Relaxed structures from a DFT study of Ni at the coincidence interface of Cu(001) with TiN(001)

They can include metastable forms and reference structures, such as a clean host or a free molecule. Learned potentials proposed many of the starting structures, and made any amorphous part.

A periodic cell (Cu104N36NiTi36), relaxed in r2SCAN with the first 31 atoms held:
177
Lattice="-7.5849 5.0566 0 -5.0566 -7.5849 0 3.7924 -2.5283 23.6599" pbc="T T T"
Ti -2.956 -7.203 19.231
Ti -5.434 -5.484 19.231
N -3.381 -5.057 19.236
Ti -1.305 -4.626 19.229
Ti -8.009 -3.838 19.235
Ti -3.754 -2.96 19.229
N -1.678 -2.529 19.236
Ti 0.374 -2.102 19.231
N 2.525 -1.682 19.234
Ti -2.104 -0.383 19.231
N -0.001 -0.001 19.191
Ti -4.635 1.309 19.235
N -2.529 1.681 19.234
N -0.866 -6.723 19.313
N 0.861 -4.191 19.315
N -5.921 -3.395 19.315
Ti -6.322 -1.265 19.269
N -4.193 -0.863 19.313
Cu -1.182 -6.408 21.412
Cu 1.172 -3.877 21.412
Cu -6.232 -3.709 21.412
Cu -3.877 -1.178 21.412
Cu -6.346 -6.317 21.674
Cu -3.788 -6.297 21.678
Cu -1.272 -1.289 21.678
Cu 1.286 -1.269 21.674
Cu -1.25 -8.886 21.751
Cu -3.756 -3.778 21.751
Cu -1.303 -3.808 21.751
Cu -3.809 1.3 21.751
Cu -6.322 -1.265 21.855
Cu -10.119 -3.798 1.544
Cu -7.594 -3.788 1.544
Cu -5.056 1.259 1.545
Cu -2.53 1.268 1.544
Cu -5.07 -6.326 1.553
Cu -5.054 -3.801 1.568
Cu -2.532 -3.793 1.563
Cu -10.105 -1.257 1.568
Cu -7.588 -1.276 1.558
Cu -5.061 -1.253 1.559
Cu -2.544 -1.272 1.569
Cu -7.596 1.272 1.567
Cu -7.58 3.797 1.553
Cu -6.333 -5.056 3.333
Cu -11.376 -2.526 3.343
Cu -6.327 -2.53 3.348
Cu -6.324 0.002 3.346
Cu -1.275 -0.003 3.344
Cu -6.318 2.528 3.333
Cu -3.798 2.527 3.336
Cu -3.799 -5.062 3.357
Cu -8.861 -2.539 3.352
Cu -3.801 -2.527 3.36
Cu -1.268 -2.523 3.357
Cu -8.85 -0.002 3.357
Cu -3.791 0.011 3.353
Cu -5.08 -6.32 5.12
Cu -10.116 -3.818 5.144
Cu -7.595 -3.814 5.135
Cu -5.088 -3.803 5.133
Cu -2.533 -3.795 5.135
Cu -7.592 -1.272 5.125
Cu -5.064 -1.256 5.128
Cu 0.015 -1.265 5.121
Cu -7.568 1.275 5.128
Cu -5.06 1.285 5.138
Cu -2.534 1.291 5.144
Cu -10.128 -1.278 5.151
Cu -2.526 -1.25 5.151
Cu -3.819 -7.648 6.916
Cu -3.867 -5.085 6.906
Cu -8.845 -2.573 6.89
Cu -6.343 -2.536 6.915
Cu -3.818 -2.549 6.881
Cu -1.201 -2.504 6.901
Cu -8.834 0.014 6.887
Cu -6.335 0.013 6.915
Cu -3.807 0.051 6.89
Cu -1.246 0.064 6.912
Cu -6.368 -5.051 7.007
Cu -6.283 2.525 7.004
Cu -3.798 2.53 7.033
Cu -2.533 -6.422 8.502
Cu -2.535 -3.794 8.549
Cu -2.521 -1.165 8.494
Cu -5.079 -1.358 8.63
Ni -7.599 -1.174 8.646
Cu -7.61 -3.67 8.72
Cu -5.046 1.151 8.719
Cu -5.104 -6.341 8.773
Cu -5.051 -3.85 8.828
Cu 0.039 -1.251 8.774
Cu -7.607 1.309 8.815
Cu -10.044 -4.028 9.198
Cu -2.608 1.491 9.188
Cu -3.385 -5.162 10.271
Cu -1.68 -2.429 10.271
Cu -6.354 -2.476 10.427
Cu -8.904 -2.043 10.389
Cu -3.743 -0.511 10.387
Cu -6.304 -0.049 10.419
Cu -3.793 -7.509 10.559
Cu -1.276 -0.081 10.563
Cu -5.704 -5.239 10.958
Cu -1.083 -4.672 10.963
Cu -3.977 -2.933 10.98
Cu 0.649 -2.354 10.953
Cu -8.013 -4.169 11.055
Cu -4.624 1.621 11.059
Ti -1.689 -2.489 12.95
N -2.961 -7.169 12.973
N -5.486 -5.47 12.98
Ti -3.364 -5.099 12.954
N -1.251 -4.646 12.968
Ti -10.122 -4.134 12.996
N -8.012 -3.791 13.012
Ti -5.91 -3.347 13.016
N -3.799 -2.945 12.978
N 0.435 -2.118 12.976
Ti -8.376 -1.679 12.982
N -6.319 -1.266 13.013
Ti -4.262 -0.849 12.978
N -2.09 -0.418 12.971
Ti 0.001 0 12.988
Ti -6.725 0.816 13.014
N -4.621 1.263 13.017
Ti -2.514 1.605 13
N -3.368 -5.056 15.015
N -10.114 -4.21 15.032
N -1.686 -2.531 15.013
N -8.425 -1.683 15.048
N -4.216 -0.847 15.047
N 0 -0.002 15.023
N -2.525 1.681 15.033
Ti -2.941 -7.153 15.081
Ti -5.474 -5.472 15.064
Ti -1.271 -4.631 15.06
Ti -8.009 -3.8 15.068
N -5.898 -3.373 15.058
Ti -3.785 -2.954 15.062
Ti 0.421 -2.114 15.061
Ti -6.32 -1.265 15.114
Ti -2.115 -0.434 15.08
N -6.741 0.842 15.056
Ti -4.632 1.271 15.069
Ti -2.533 -9.263 17.158
N -2.948 -7.164 17.191
Ti -0.837 -6.74 17.186
N -5.475 -5.476 17.184
Ti -3.365 -5.066 17.156
N -1.263 -4.634 17.186
Ti 0.842 -4.221 17.183
N -8.004 -3.792 17.197
Ti -5.9 -3.364 17.183
N -3.793 -2.95 17.187
Ti -1.692 -2.521 17.156
N 0.417 -2.109 17.183
N -6.321 -1.264 17.234
Ti -4.22 -0.846 17.186
N -2.11 -0.422 17.191
Ti -0.001 -0.001 17.153
N -4.639 1.264 17.197
Ti -2.524 1.675 17.158
Cu -2.515 -7.561 23.397
Cu 0 -7.609 23.436
Cu -2.509 -5.086 23.439
Cu -0.028 -5.06 23.434
Cu -7.554 -5.035 23.436
Cu -5.083 -5.042 23.398
Cu 2.492 -2.552 23.435
Cu -5.035 -2.526 23.434
Cu -2.553 -2.5 23.439
Cu 0.021 -2.544 23.398
Cu -5.063 0.024 23.436
Cu -2.547 -0.025 23.398
Cu -0.003 -0.001 23.422

A periodic cell (Cu104N36NiTi36), relaxed in r2SCAN with the first 31 atoms held:
177
Lattice="-7.5849 5.0566 0 -5.0566 -7.5849 0 3.7924 -2.5283 23.6599" pbc="T T T"
Ti -2.956 -7.203 19.231
Ti -5.434 -5.484 19.231
N -3.381 -5.057 19.236
Ti -1.305 -4.626 19.229
Ti -8.009 -3.838 19.235
Ti -3.754 -2.96 19.229
N -1.678 -2.529 19.236
Ti 0.374 -2.102 19.231
N 2.525 -1.682 19.234
Ti -2.104 -0.383 19.231
N -0.001 -0.001 19.191
Ti -4.635 1.309 19.235
N -2.529 1.681 19.234
N -0.866 -6.723 19.313
N 0.861 -4.191 19.315
N -5.921 -3.395 19.315
Ti -6.322 -1.265 19.269
N -4.193 -0.863 19.313
Cu -1.182 -6.408 21.412
Cu 1.172 -3.877 21.412
Cu -6.232 -3.709 21.412
Cu -3.877 -1.178 21.412
Cu -6.346 -6.317 21.674
Cu -3.788 -6.297 21.678
Cu -1.272 -1.289 21.678
Cu 1.286 -1.269 21.674
Cu -1.25 -8.886 21.751
Cu -3.756 -3.778 21.751
Cu -1.303 -3.808 21.751
Cu -3.809 1.3 21.751
Cu -6.322 -1.265 21.855
Cu -10.12 -3.795 1.544
Cu -7.594 -3.786 1.544
Cu -5.056 1.262 1.545
Cu -2.53 1.27 1.544
Cu -5.07 -6.324 1.553
Cu -5.054 -3.8 1.567
Cu -2.532 -3.791 1.563
Cu -10.105 -1.255 1.568
Cu -7.588 -1.274 1.559
Cu -5.061 -1.251 1.559
Cu -2.544 -1.269 1.569
Cu -7.596 1.275 1.567
Cu -7.579 3.799 1.551
Cu -6.334 -5.055 3.333
Cu -11.377 -2.523 3.344
Cu -6.327 -2.527 3.347
Cu -6.325 0.006 3.347
Cu -1.274 -0.001 3.345
Cu -6.319 2.531 3.334
Cu -3.799 2.531 3.334
Cu -3.798 -5.06 3.356
Cu -8.862 -2.537 3.353
Cu -3.8 -2.524 3.358
Cu -1.268 -2.518 3.356
Cu -8.85 0.001 3.358
Cu -3.792 0.014 3.354
Cu -5.08 -6.316 5.121
Cu -10.121 -3.815 5.145
Cu -7.597 -3.811 5.133
Cu -5.086 -3.801 5.127
Cu -2.531 -3.787 5.133
Cu -7.591 -1.268 5.128
Cu -5.062 -1.252 5.129
Cu 0.014 -1.262 5.122
Cu -7.569 1.283 5.13
Cu -5.06 1.292 5.14
Cu -2.534 1.292 5.142
Cu -10.131 -1.276 5.153
Cu -2.525 -1.246 5.151
Cu -3.827 -7.649 6.923
Cu -3.868 -5.074 6.904
Cu -8.85 -2.575 6.89
Cu -6.333 -2.544 6.906
Cu -3.811 -2.546 6.882
Cu -1.199 -2.494 6.913
Cu -8.843 0.028 6.882
Cu -6.327 0.026 6.905
Cu -3.803 0.056 6.894
Cu -1.241 0.063 6.91
Cu -6.373 -5.05 7.003
Cu -6.295 2.541 7.022
Cu -3.801 2.532 7.026
Cu -2.55 -6.414 8.491
Cu -2.511 -1.154 8.498
Cu -2.536 -3.789 8.569
Cu -5.068 -1.355 8.628
Cu -7.594 -1.158 8.643
Cu -7.609 -3.674 8.725
Cu -5.05 1.159 8.723
Cu -5.115 -6.343 8.763
Cu -5.052 -3.849 8.826
Ni 0.007 -1.231 8.773
Cu -7.6 1.339 8.822
Cu -10.071 -3.999 9.14
Cu -2.619 1.498 9.186
Cu -3.391 -5.179 10.276
Cu -1.655 -2.407 10.269
Cu -6.343 -2.474 10.438
Cu -8.931 -2.034 10.392
Cu -3.744 -0.514 10.391
Cu -6.301 -0.035 10.434
Cu -3.819 -7.525 10.525
Cu -1.284 -0.062 10.553
Cu 0.667 -2.36 10.932
Cu -5.714 -5.224 10.951
Cu -1.096 -4.66 10.968
Cu -3.959 -2.939 10.976
Cu -8.019 -4.153 11.059
Cu -4.608 1.624 11.057
N -2.96 -7.174 12.977
N -5.486 -5.475 12.976
Ti -3.364 -5.104 12.954
N -1.253 -4.646 12.973
Ti -10.123 -4.137 13.002
N -8.014 -3.796 13.016
Ti -5.91 -3.349 13.018
N -3.8 -2.948 12.978
Ti -1.692 -2.492 12.955
N 0.435 -2.121 12.968
Ti -8.374 -1.681 12.979
N -6.319 -1.268 13.012
Ti -4.265 -0.853 12.979
N -2.089 -0.423 12.97
Ti 0.004 -0.007 12.989
Ti -6.727 0.818 13.014
N -4.622 1.259 13.015
Ti -2.512 1.601 12.998
N -3.369 -5.06 15.015
N -1.687 -2.533 15.013
N -8.424 -1.686 15.049
N -4.216 -0.85 15.048
N 0.001 -0.005 15.022
N -2.525 1.678 15.033
N -5.058 3.371 15.033
Ti -2.938 -7.154 15.082
Ti -5.474 -5.476 15.062
Ti -1.271 -4.635 15.062
Ti -8.008 -3.803 15.069
N -5.898 -3.375 15.058
Ti -3.785 -2.957 15.062
Ti 0.42 -2.116 15.063
Ti -6.321 -1.265 15.114
Ti -2.116 -0.435 15.08
N -6.741 0.84 15.057
Ti -4.63 1.268 15.069
Ti -2.533 -9.265 17.157
N -2.947 -7.166 17.192
Ti -0.837 -6.74 17.186
N -5.475 -5.478 17.183
Ti -3.365 -5.067 17.156
N -1.263 -4.635 17.187
Ti 0.842 -4.222 17.182
N -8.003 -3.793 17.197
Ti -5.9 -3.366 17.183
N -3.794 -2.952 17.187
Ti -1.692 -2.522 17.155
N 0.417 -2.111 17.183
N -6.321 -1.266 17.235
Ti -4.22 -0.846 17.186
N -2.11 -0.423 17.191
Ti -0.001 -0.002 17.153
N -4.639 1.262 17.197
Ti -2.524 1.674 17.157
Cu -2.515 -7.56 23.397
Cu 0 -7.608 23.437
Cu -2.509 -5.085 23.44
Cu -0.028 -5.06 23.434
Cu -7.554 -5.033 23.435
Cu -5.083 -5.042 23.398
Cu 2.492 -2.551 23.435
Cu -5.034 -2.525 23.434
Cu -2.554 -2.499 23.44
Cu 0.02 -2.542 23.398
Cu -5.064 0.025 23.436
Cu -2.547 -0.025 23.397
Cu -0.003 0.001 23.423

A periodic cell (Cu104N36NiTi36), relaxed in r2SCAN with the first 31 atoms held:
177
Lattice="-7.5849 5.0566 0 -5.0566 -7.5849 0 3.7924 -2.5283 23.6599" pbc="T T T"
Ti -2.956 -7.203 19.231
Ti -5.434 -5.484 19.231
N -3.381 -5.057 19.236
Ti -1.305 -4.626 19.229
Ti -8.009 -3.838 19.235
Ti -3.754 -2.96 19.229
N -1.678 -2.529 19.236
Ti 0.374 -2.102 19.231
N 2.525 -1.682 19.234
Ti -2.104 -0.383 19.231
N -0.001 -0.001 19.191
Ti -4.635 1.309 19.235
N -2.529 1.681 19.234
N -0.866 -6.723 19.313
N 0.861 -4.191 19.315
N -5.921 -3.395 19.315
Ti -6.322 -1.265 19.269
N -4.193 -0.863 19.313
Cu -1.182 -6.408 21.412
Cu 1.172 -3.877 21.412
Cu -6.232 -3.709 21.412
Cu -3.877 -1.178 21.412
Cu -6.346 -6.317 21.674
Cu -3.788 -6.297 21.678
Cu -1.272 -1.289 21.678
Cu 1.286 -1.269 21.674
Cu -1.25 -8.886 21.751
Cu -3.756 -3.778 21.751
Cu -1.303 -3.808 21.751
Cu -3.809 1.3 21.751
Cu -6.322 -1.265 21.855
Cu -10.123 -3.799 1.543
Cu -7.597 -3.789 1.544
Cu -5.058 1.259 1.542
Cu -2.534 1.267 1.544
Cu -5.074 -6.327 1.553
Cu -5.057 -3.802 1.568
Cu -2.535 -3.793 1.563
Cu -10.108 -1.258 1.569
Cu -7.59 -1.277 1.56
Cu -5.065 -1.253 1.56
Cu -2.547 -1.272 1.569
Cu -7.598 1.272 1.568
Cu -7.583 3.796 1.553
Cu -6.34 -5.058 3.333
Cu -11.381 -2.528 3.344
Cu -6.332 -2.531 3.349
Cu -6.327 0.002 3.349
Cu -1.281 -0.004 3.344
Cu -6.321 2.527 3.333
Cu -3.802 2.526 3.336
Cu -3.803 -5.064 3.356
Cu -8.866 -2.543 3.352
Cu -3.804 -2.525 3.359
Cu -1.273 -2.522 3.357
Cu -8.854 -0.003 3.358
Cu -3.796 0.011 3.354
Cu -5.089 -6.32 5.119
Cu -10.124 -3.822 5.147
Cu -7.604 -3.82 5.137
Cu -5.09 -3.805 5.125
Cu -2.538 -3.794 5.13
Cu -10.136 -1.282 5.149
Cu -7.596 -1.274 5.126
Cu -5.066 -1.255 5.132
Cu 0.009 -1.268 5.12
Cu -7.573 1.277 5.128
Cu -5.062 1.287 5.141
Cu -2.543 1.288 5.148
Cu -2.533 -1.246 5.156
Cu -3.834 -7.65 6.909
Cu -3.875 -5.084 6.904
Cu -8.854 -2.584 6.89
Cu -6.339 -2.551 6.901
Cu -3.816 -2.552 6.88
Cu -1.206 -2.503 6.904
Cu -8.851 0.016 6.877
Cu -6.334 0.024 6.905
Cu -3.819 0.059 6.909
Cu -1.255 0.061 6.912
Cu -6.376 -5.054 7.004
Cu -6.284 2.523 7.019
Cu -3.81 2.52 7.054
Cu -2.559 -6.431 8.494
Cu -2.526 -1.165 8.499
Cu -2.536 -3.796 8.556
Cu -5.083 -1.353 8.613
Cu -7.601 -1.169 8.637
Cu -7.606 -3.68 8.727
Ni -5.071 1.138 8.727
Cu -5.123 -6.339 8.774
Cu -5.052 -3.847 8.826
Cu 0.026 -1.245 8.775
Cu -7.599 1.321 8.815
Cu -10.048 -4.041 9.191
Cu -2.639 1.482 9.177
Cu -3.387 -5.172 10.273
Cu -1.675 -2.425 10.272
Cu -6.345 -2.47 10.436
Cu -8.93 -2.034 10.394
Cu -3.775 -0.509 10.375
Cu -6.31 -0.034 10.428
Cu -3.812 -7.517 10.546
Cu -1.305 -0.072 10.573
Cu 0.655 -2.367 10.947
Cu -5.711 -5.232 10.955
Cu -1.092 -4.662 10.975
Cu -3.969 -2.936 10.98
Cu -4.618 1.627 11.044
Cu -8.014 -4.154 11.06
N -2.959 -7.17 12.975
N -5.485 -5.47 12.979
Ti -3.362 -5.1 12.954
N -1.251 -4.644 12.977
Ti -10.123 -4.135 13
N -8.012 -3.794 13.015
Ti -5.908 -3.347 13.018
N -3.797 -2.945 12.978
Ti -1.687 -2.49 12.951
N 0.437 -2.12 12.972
Ti -8.37 -1.679 12.979
N -6.316 -1.267 13.015
Ti -4.258 -0.852 12.981
N -2.087 -0.418 12.968
Ti 0.003 -0.001 12.987
Ti -6.725 0.815 13.018
N -4.619 1.262 13.006
Ti -2.512 1.607 13.002
N -3.367 -5.058 15.015
N -10.113 -4.211 15.031
N -1.685 -2.531 15.014
N -8.423 -1.684 15.049
N -4.213 -0.848 15.047
N 0.002 -0.002 15.022
N -2.524 1.68 15.032
Ti -2.937 -7.153 15.081
Ti -5.472 -5.474 15.063
Ti -1.27 -4.633 15.062
Ti -8.008 -3.8 15.069
N -5.897 -3.374 15.058
Ti -3.783 -2.956 15.063
Ti 0.421 -2.113 15.061
Ti -6.319 -1.265 15.115
Ti -2.114 -0.434 15.08
N -6.74 0.842 15.057
Ti -4.629 1.27 15.07
Ti -2.533 -9.264 17.157
N -2.947 -7.165 17.191
Ti -0.836 -6.74 17.187
N -5.474 -5.477 17.184
Ti -3.365 -5.066 17.156
N -1.262 -4.635 17.187
Ti 0.843 -4.221 17.181
N -8.003 -3.792 17.197
Ti -5.899 -3.365 17.183
N -3.793 -2.951 17.188
Ti -1.69 -2.521 17.156
N 0.418 -2.11 17.183
N -6.32 -1.265 17.235
Ti -4.218 -0.846 17.185
N -2.109 -0.422 17.19
Ti 0 -0.002 17.154
N -4.638 1.263 17.196
Ti -2.524 1.675 17.157
Cu -2.517 -7.561 23.398
Cu -0.001 -7.61 23.437
Cu -2.511 -5.086 23.44
Cu -0.03 -5.061 23.434
Cu -7.556 -5.035 23.436
Cu -5.084 -5.042 23.398
Cu 2.49 -2.552 23.435
Cu -5.036 -2.526 23.435
Cu -2.555 -2.5 23.439
Cu 0.019 -2.544 23.398
Cu -5.065 0.024 23.437
Cu -2.549 -0.026 23.397
Cu -0.004 -0.001 23.422

A periodic cell (Cu104N36NiTi36), relaxed in r2SCAN with the first 31 atoms held:
177
Lattice="-7.5849 5.0566 0 -5.0566 -7.5849 0 3.7924 -2.5283 23.6599" pbc="T T T"
Ti -2.956 -7.203 19.231
Ti -5.434 -5.484 19.231
N -3.381 -5.057 19.236
Ti -1.305 -4.626 19.229
Ti -8.009 -3.838 19.235
Ti -3.754 -2.96 19.229
N -1.678 -2.529 19.236
Ti 0.374 -2.102 19.231
N 2.525 -1.682 19.234
Ti -2.104 -0.383 19.231
N -0.001 -0.001 19.191
Ti -4.635 1.309 19.235
N -2.529 1.681 19.234
N -0.866 -6.723 19.313
N 0.861 -4.191 19.315
N -5.921 -3.395 19.315
Ti -6.322 -1.265 19.269
N -4.193 -0.863 19.313
Cu -1.182 -6.408 21.412
Cu 1.172 -3.877 21.412
Cu -6.232 -3.709 21.412
Cu -3.877 -1.178 21.412
Cu -6.346 -6.317 21.674
Cu -3.788 -6.297 21.678
Cu -1.272 -1.289 21.678
Cu 1.286 -1.269 21.674
Cu -1.25 -8.886 21.751
Cu -3.756 -3.778 21.751
Cu -1.303 -3.808 21.751
Cu -3.809 1.3 21.751
Cu -6.322 -1.265 21.855
Cu -10.12 -3.8 1.544
Cu -7.594 -3.792 1.545
Cu -5.056 1.256 1.545
Cu -2.53 1.266 1.544
Cu -5.07 -6.33 1.554
Cu -5.053 -3.804 1.568
Cu -2.532 -3.796 1.563
Cu -10.105 -1.261 1.569
Cu -7.589 -1.279 1.56
Cu -5.061 -1.256 1.56
Cu -2.544 -1.275 1.569
Cu -7.596 1.27 1.568
Cu -7.579 3.794 1.553
Cu -6.333 -5.061 3.335
Cu -11.376 -2.53 3.346
Cu -6.327 -2.534 3.349
Cu -6.325 -0.004 3.349
Cu -1.276 -0.008 3.344
Cu -6.318 2.523 3.334
Cu -3.798 2.523 3.335
Cu -3.798 -5.068 3.357
Cu -8.861 -2.545 3.354
Cu -3.801 -2.53 3.359
Cu -1.269 -2.527 3.357
Cu -8.85 -0.007 3.359
Cu -3.792 0.007 3.353
Cu -5.08 -6.327 5.124
Cu -10.117 -3.826 5.143
Cu -7.597 -3.82 5.138
Cu -5.086 -3.81 5.129
Cu -2.534 -3.798 5.133
Cu -7.595 -1.281 5.133
Cu -5.063 -1.26 5.13
Cu 0.013 -1.271 5.121
Cu -7.567 1.271 5.13
Cu -5.058 1.28 5.138
Cu -2.536 1.286 5.145
Cu -10.129 -1.286 5.154
Cu -2.526 -1.254 5.152
Cu -3.819 -7.665 6.92
Cu -3.869 -5.089 6.907
Cu -8.857 -2.594 6.904
Cu -6.332 -2.552 6.909
Cu -3.812 -2.554 6.883
Cu -1.201 -2.511 6.904
Cu -8.845 0.012 6.883
Cu -6.328 0.013 6.91
Cu -3.805 0.049 6.897
Cu -1.248 0.057 6.911
Cu -6.371 -5.058 7.007
Cu -6.279 2.52 7.011
Cu -3.799 2.524 7.039
Cu -2.558 -6.436 8.5
Cu -2.517 -1.17 8.501
Cu -2.537 -3.803 8.562
Cu -5.068 -1.362 8.633
Cu -7.597 -1.171 8.649
Cu -7.61 -3.683 8.728
Cu -5.052 1.164 8.727
Cu -5.116 -6.346 8.773
Cu -5.052 -3.856 8.827
Cu 0.042 -1.259 8.769
Cu -7.603 1.313 8.823
Ni -10.042 -3.999 9.124
Cu -2.614 1.489 9.193
Cu -3.391 -5.181 10.28
Cu -1.668 -2.433 10.274
Cu -6.348 -2.482 10.438
Cu -8.934 -2.059 10.39
Cu -3.741 -0.503 10.391
Cu -6.296 -0.045 10.438
Cu -3.793 -7.542 10.527
Cu -1.276 -0.081 10.562
Cu 0.667 -2.365 10.939
Cu -5.713 -5.237 10.958
Cu -1.087 -4.678 10.972
Cu -3.97 -2.935 10.974
Cu -4.623 1.643 11.047
Cu -8.026 -4.163 11.055
Ti -5.051 -7.582 12.986
N -2.959 -7.167 12.98
N -5.485 -5.469 12.979
Ti -3.362 -5.096 12.957
N -1.253 -4.642 12.975
Ti -10.124 -4.132 12.995
N -8.014 -3.791 13.012
Ti -5.911 -3.348 13.017
N -3.8 -2.944 12.975
Ti -1.687 -2.486 12.951
N 0.435 -2.115 12.971
Ti -8.375 -1.678 12.982
N -6.319 -1.265 13.014
Ti -4.265 -0.849 12.978
N -2.091 -0.417 12.971
Ti -6.729 0.82 13.017
N -4.623 1.264 13.008
Ti -2.516 1.604 12.999
N -3.368 -5.056 15.016
N -10.115 -4.21 15.031
N -1.686 -2.529 15.013
N -8.424 -1.683 15.049
N -4.216 -0.846 15.047
N 0.001 0 15.021
N -2.525 1.681 15.032
Ti -2.938 -7.152 15.083
Ti -5.475 -5.473 15.063
Ti -1.271 -4.631 15.062
Ti -8.01 -3.8 15.068
N -5.899 -3.373 15.058
Ti -3.785 -2.952 15.061
Ti 0.42 -2.111 15.062
Ti -6.32 -1.264 15.114
Ti -2.115 -0.433 15.079
N -6.741 0.843 15.057
Ti -4.631 1.271 15.068
Ti -2.533 -9.264 17.157
N -2.948 -7.164 17.192
Ti -0.837 -6.74 17.186
N -5.475 -5.476 17.184
Ti -3.366 -5.064 17.156
N -1.263 -4.634 17.187
Ti 0.842 -4.22 17.181
N -8.004 -3.792 17.197
Ti -5.899 -3.365 17.183
N -3.794 -2.951 17.187
Ti -1.692 -2.52 17.156
N 0.417 -2.109 17.183
N -6.321 -1.264 17.235
Ti -4.219 -0.846 17.186
N -2.11 -0.421 17.191
Ti -0.001 -0.001 17.153
N -4.639 1.264 17.196
Ti -2.525 1.676 17.157
Cu -2.515 -7.563 23.398
Cu 0.001 -7.612 23.436
Cu -2.51 -5.088 23.44
Cu -0.029 -5.062 23.434
Cu -7.554 -5.036 23.436
Cu -5.083 -5.044 23.398
Cu 2.491 -2.553 23.435
Cu -5.035 -2.527 23.435
Cu -2.553 -2.502 23.441
Cu 0.02 -2.545 23.399
Cu -5.063 0.022 23.437
Cu -2.547 -0.027 23.397
Cu -0.003 -0.002 23.423
